Computed values

formula & symmetry & system & theory & remark & γ$_{surf}$ [J/m2] \\
\hline
Th$_{2}$N$_{2}$S & P-3m1, no. 164 & (11-20) surface plane, 8.0 Å film & CHGNet 0.3.0 (machine-learned potential) & - & 0.69 \\
ScPt$_{2}$Si$_{2}$ & P4/nmm, no. 129 & (100) surface plane, 11.6 Å film & r2SCAN+SOC & doubtful: it includes the strain energy of another functional's geometry & 1.61 \\